{"formula": "amorphous InGaZnO4 (cooled at 270 K/ps)", "case": "O atom (bonded to 2 In and 1 Zn at 1.94 to 2.07 Å), defect-free, quenched sample 5", "xc": "HSE06 on r²SCAN geometries", "remark": "such values missed their lab check; a learned potential made the glass", "quadrupole coupling C_Q of ¹⁷O [MHz]": 3.95}
{"formula": "amorphous In-Zn mixed oxide with a molar In-to-Zn ratio of 2:1", "case": "O atom (bonded to 4 In; 3.94 Å from the defect) at interstitial H (charge +1; as a hydroxyl; nearest metals Zn at 2.4 Å, Zn at 2.5 Å, In at 2.6 Å, In at 2.7 Å and In at 2.9 Å)", "xc": "LAK on r²SCAN geometries", "remark": "such values missed their lab check; a learned potential made the glass", "quadrupole coupling C_Q of ¹⁷O [MHz]": 1.42}
{"formula": "non-crystalline In–Ga–Zn oxide with [In]:[Ga]:[Zn] = 2:1:3", "case": "O atom (bonded to 2 In, 1 Ga and 1 Zn; 3.25 Å from the defect) at an O vacancy (charge +2; the missing O was bonded to 2 In, 1 Ga and 1 Zn; nearest metals In at 2.2 Å, Ga at 2.3 Å, In at 2.3 Å, Zn at 2.9 Å and Zn at 3.4 Å)", "xc": "LAK on r²SCAN geometries", "remark": "such values missed their lab check; a learned potential made the glass; includes a lasting rearrangement of the glass", "quadrupole coupling C_Q of ¹⁷O [MHz]": 1.65}
{"formula": "non-crystalline In–Ga–Zn oxide with [In]:[Ga]:[Zn] = 2:1:1", "case": "O atom (neighbours Ga at 1.83 Å (which has 4 O), Zn at 2.01 Å (4 O), In at 2.16 Å (6 O), In at 2.51 Å (6 O); 3.5 Å from the defect) at an O vacancy holding one H (charge -1; as H on metal; the missing O was bonded to 3 In and 1 Zn; nearest metals In at 2.0 Å, In at 2.1 Å, Zn at 2.3 Å, In at 2.5 Å and Zn at 3.3 Å)", "xc": "HSE06 on r²SCAN geometries", "remark": "such values missed their lab check; a learned potential made the glass; it may ionize in a larger cell; metals trap two of the electrons, and in HSE06 such forms are almost never as stable as charge +1; includes a lasting rearrangement of the glass; the sign means little, as η is near 1", "quadrupole coupling C_Q of ¹⁷O [MHz]": -3.85, "field-gradient asymmetry η": 0.90}
{"formula": "amorphous In-Ga-Zn oxide (In:Ga:Zn = 4:1:1)", "case": "O atom (bonded to 3 In and 1 Zn; 3.22 Å from the defect) at an O vacancy holding one H (charge +1; as H on metal; the missing O was bonded to 2 In, 1 Ga and 1 Zn; nearest metals In at 2.1 Å, Ga at 2.1 Å, In at 2.2 Å, Zn at 2.4 Å and Zn at 3.4 Å)", "xc": "r2SCAN", "remark": "such values missed their lab check; a learned potential made the glass", "quadrupole coupling C_Q of ¹⁷O [MHz]": -3.40, "field-gradient asymmetry η": 0.79}
{"formula": "glassy In2O3", "case": "O atom (bonded to 4 In; 3.65 Å from the defect) at an O vacancy holding one H (charge +1; as H on metal; the missing O was bonded to 4 In; nearest metals In at 2.2 Å, In at 2.2 Å, In at 2.4 Å, In at 2.6 Å and In at 3.6 Å)", "xc": "r2SCAN", "remark": "such values missed their lab check; a learned potential made the glass; includes a lasting rearrangement of the glass", "quadrupole coupling C_Q of ¹⁷O [MHz]": -1.69, "field-gradient asymmetry η": 0.51}
{"formula": "amorphous Ga2O3", "case": "O atom (bonded to 4 Ga; 2.65 Å from the defect) at an O vacancy holding one H (charge -1; as H on metal; the missing O was bonded to 3 Ga; nearest metals Ga at 1.7 Å, Ga at 1.9 Å, Ga at 2.2 Å, Ga at 2.7 Å and Ga at 3.2 Å)", "xc": "HSE06 on r²SCAN geometries", "remark": "such values missed their lab check; a learned potential made the glass; metals trap two of the electrons, and in HSE06 such forms are almost never as stable as charge +1", "quadrupole coupling C_Q of ¹⁷O [MHz]": 3.23}
{"formula": "amorphous In-Ga mixed oxide with a molar In-to-Ga ratio of 1:1", "case": "O atom (bonded to 1 In and 2 Ga; 3.32 Å from the defect) (the lower in coupling of 2 such) at an O vacancy (charge +2; the missing O was bonded to 2 In and 1 Ga; nearest metals In at 2.1 Å, In at 2.7 Å, Ga at 3.0 Å, Ga at 3.1 Å and Ga at 3.2 Å)", "xc": "LAK on r²SCAN geometries", "remark": "such values missed their lab check; a learned potential made the glass; includes a lasting rearrangement of the glass", "quadrupole coupling C_Q of ¹⁷O [MHz]": 2.83}
{"formula": "amorphous In-Zn mixed oxide with a molar In-to-Zn ratio of 1:5", "case": "O atom (bonded to 4 Zn; 3.39 Å from the defect) at an O vacancy (charge +2; the missing O was bonded to 4 Zn; nearest metals Zn at 1.7 Å, Zn at 2.1 Å, Zn at 2.9 Å, Zn at 2.9 Å and Zn at 3.0 Å)", "xc": "r2SCAN", "remark": "such values missed their lab check; a learned potential made the glass", "quadrupole coupling C_Q of ¹⁷O [MHz]": -1.83, "field-gradient asymmetry η": 0.16}
{"formula": "amorphous In-Zn mixed oxide with a molar In-to-Zn ratio of 1:3", "case": "O atom (bonded to 1 In and 3 Zn; 2.77 Å from the defect) at interstitial H (charge -1; as a hydroxyl; nearest metals Zn at 2.3 Å, Zn at 2.4 Å, In at 2.7 Å, Zn at 2.7 Å and Zn at 2.8 Å)", "xc": "HSE06 on r²SCAN geometries", "remark": "such values missed their lab check; a learned potential made the glass; it may ionize in a larger cell; metals trap two of the electrons, and in HSE06 such forms are almost never as stable as charge +1", "quadrupole coupling C_Q of ¹⁷O [MHz]": 3.24}
{"formula": "amorphous In-Ga-Zn oxide (In:Ga:Zn = 3:1:2)", "case": "O atom (bonded to 4 In; 3.24 Å from the defect) at an O vacancy (charge +2; the missing O was bonded to 2 In, 1 Ga and 1 Zn; nearest metals In at 2.1 Å, In at 2.3 Å, Ga at 2.4 Å, Zn at 2.9 Å and Ga at 3.3 Å)", "xc": "LAK on r²SCAN geometries", "remark": "such values missed their lab check; a learned potential made the glass; includes a lasting rearrangement of the glass", "quadrupole coupling C_Q of ¹⁷O [MHz]": 1.61}
{"formula": "non-crystalline In–Ga–Zn oxide with [In]:[Ga]:[Zn] = 2:2:1", "case": "O atom (bonded to 2 Ga and 1 Zn; 2.89 Å from the defect) at interstitial H (charge -1; as a hydroxyl; nearest metals Ga at 2.3 Å, In at 2.7 Å, Ga at 2.9 Å, In at 2.9 Å and Ga at 2.9 Å)", "xc": "r2SCAN", "remark": "such values missed their lab check; a learned potential made the glass; metals trap two of the electrons, and in HSE06 such forms are almost never as stable as charge +1", "quadrupole coupling C_Q of ¹⁷O [MHz]": 5.90, "field-gradient asymmetry η": 0.35}
{"formula": "amorphous In-Ga-Zn oxide (In:Ga:Zn = 1:3:2)", "case": "O atom (bonded to 3 Ga; 2.95 Å from the defect) at an O vacancy (charge 0; the missing O was bonded to 1 Ga and 3 Zn; nearest metals Zn at 1.4 Å, Ga at 1.6 Å, Zn at 2.0 Å, Zn at 2.0 Å and Ga at 3.1 Å)", "xc": "HSE06 on r²SCAN geometries", "remark": "such values missed their lab check; a learned potential made the glass", "quadrupole coupling C_Q of ¹⁷O [MHz]": 4.64}
{"formula": "non-crystalline In–Ga–Zn oxide with [In]:[Ga]:[Zn] = 5:1:3", "case": "O atom (bonded to 2 In, 1 Ga and 1 Zn; 3.92 Å from the defect) at interstitial H (charge -1; as a hydroxyl; nearest metals Zn at 2.4 Å, In at 2.6 Å, Zn at 2.6 Å, In at 2.7 Å and Zn at 2.9 Å)", "xc": "r2SCAN", "remark": "such values missed their lab check; a learned potential made the glass; it may ionize in a larger cell; metals trap two of the electrons, and in HSE06 such forms are almost never as stable as charge +1; includes a lasting rearrangement of the glass", "quadrupole coupling C_Q of ¹⁷O [MHz]": -1.84, "field-gradient asymmetry η": 0.52}
{"formula": "non-crystalline In–Ga–Zn oxide with [In]:[Ga]:[Zn] = 1:3:6", "case": "O atom (bonded to 1 In, 1 Ga and 2 Zn; 2.61 Å from the defect) at an O vacancy holding two H (charge 0; as two H on metals; the missing O was bonded to 1 In, 1 Ga and 1 Zn; nearest metals Ga at 2.2 Å, Zn at 2.2 Å, In at 2.3 Å, Zn at 3.3 Å and Zn at 3.5 Å)", "xc": "HSE06 on r²SCAN geometries", "remark": "such values missed their lab check; a learned potential made the glass", "quadrupole coupling C_Q of ¹⁷O [MHz]": 2.97}
{"formula": "non-crystalline In–Ga–Zn oxide with [In]:[Ga]:[Zn] = 4:2:3", "case": "O atom (bonded to 1 In, 2 Ga and 1 Zn; to 2 In, 2 Ga and 1 Zn without the defect; 2.80 Å from the defect) at an O vacancy holding one H (charge -1; as H on metal; the missing O was bonded to 2 In and 1 Ga; nearest metals Ga at 1.7 Å, In at 2.1 Å, Zn at 2.7 Å, In at 3.4 Å and Zn at 3.5 Å)", "xc": "LAK on r²SCAN geometries", "remark": "such values missed their lab check; a learned potential made the glass; it may ionize in a larger cell; metals trap two of the electrons, and in HSE06 such forms are almost never as stable as charge +1; includes a lasting rearrangement of the glass", "quadrupole coupling C_Q of ¹⁷O [MHz]": -3.64}
{"formula": "non-crystalline In–Ga–Zn oxide with [In]:[Ga]:[Zn] = 3:1:1", "case": "O atom (bonded to 2 In and 1 Ga; to 3 In and 1 Ga without the defect; 2.03 Å from the defect) at an O vacancy (charge +2; the missing O was bonded to 2 In and 1 Ga; nearest metals Ga at 1.9 Å, In at 2.2 Å, In at 2.2 Å, In at 3.4 Å and In at 3.8 Å)", "xc": "r2SCAN", "remark": "such values missed their lab check; a learned potential made the glass; includes a lasting rearrangement of the glass", "quadrupole coupling C_Q of ¹⁷O [MHz]": 4.48, "field-gradient asymmetry η": 0.16}
{"formula": "amorphous In-Ga-Zn oxide (In:Ga:Zn = 2:1:2)", "case": "O atom (bonded to 2 Ga and 1 Zn; 3.09 Å from the defect) at interstitial H (charge -1; as a hydroxyl; nearest metals Zn at 2.5 Å, In at 2.7 Å, Ga at 2.7 Å, Ga at 2.9 Å and Ga at 3.0 Å)", "xc": "LAK on r²SCAN geometries", "remark": "such values missed their lab check; a learned potential made the glass; it may ionize in a larger cell; metals trap two of the electrons, and in HSE06 such forms are almost never as stable as charge +1; includes a lasting rearrangement of the glass", "quadrupole coupling C_Q of ¹⁷O [MHz]": 4.37}
{"formula": "amorphous In-Ga mixed oxide with a molar In-to-Ga ratio of 3:1", "case": "O atom (bonded to 4 In; 3.31 Å from the defect) at interstitial H (charge -1; as a hydroxyl; nearest metals In at 2.6 Å, In at 2.6 Å, In at 3.2 Å, Ga at 3.2 Å and In at 3.3 Å)", "xc": "r2SCAN", "remark": "such values missed their lab check; a learned potential made the glass; it may ionize in a larger cell; metals trap two of the electrons, and in HSE06 such forms are almost never as stable as charge +1", "quadrupole coupling C_Q of ¹⁷O [MHz]": 2.46, "field-gradient asymmetry η": 0.33}
{"formula": "amorphous Ga-Zn oxide (Ga:Zn = 2:1)", "case": "O atom (bonded to 3 Ga at 1.86 to 1.94 Å), defect-free, quenched sample 2", "xc": "r2SCAN", "remark": "such values missed their lab check; a learned potential made the glass", "quadrupole coupling C_Q of ¹⁷O [MHz]": 6.08, "field-gradient asymmetry η": 0.32}
{"formula": "amorphous In-Zn mixed oxide with a molar In-to-Zn ratio of 1:1", "case": "O atom (bonded to 4 In; 3.91 Å from the defect) at an O vacancy holding one H (charge -1; as H on metal; the missing O was bonded to 3 In and 1 Zn; nearest metals In at 1.7 Å, In at 2.3 Å, In at 2.5 Å, In at 2.5 Å and Zn at 3.5 Å)", "xc": "LAK on r²SCAN geometries", "remark": "such values missed their lab check; a learned potential made the glass; it may ionize in a larger cell; metals trap two of the electrons, and in HSE06 such forms are almost never as stable as charge +1", "quadrupole coupling C_Q of ¹⁷O [MHz]": -2.21}
{"formula": "non-crystalline In–Ga–Zn oxide with [In]:[Ga]:[Zn] = 2:3:1", "case": "O atom (bonded to 2 Ga and 2 Zn; 3.15 Å from the defect) at an O vacancy (charge +2; the missing O was bonded to 1 In and 2 Ga; nearest metals Ga at 2.2 Å, In at 2.3 Å, Ga at 2.4 Å, Ga at 3.4 Å and Zn at 3.5 Å)", "xc": "HSE06 on r²SCAN geometries", "remark": "such values missed their lab check; a learned potential made the glass", "quadrupole coupling C_Q of ¹⁷O [MHz]": 2.40}
{"formula": "non-crystalline In–Ga–Zn oxide with [In]:[Ga]:[Zn] = 1:4:1", "case": "O atom (bonded to 2 In and 1 Ga; 2.82 Å from the defect) at an O vacancy holding one H (charge +1; as H on metal; the missing O was bonded to 1 In and 2 Ga; nearest metals Ga at 1.7 Å, Ga at 1.9 Å, In at 2.2 Å, Ga at 3.4 Å and In at 3.4 Å)", "xc": "r2SCAN", "remark": "such values missed their lab check; a learned potential made the glass", "quadrupole coupling C_Q of ¹⁷O [MHz]": 4.91, "field-gradient asymmetry η": 0.49}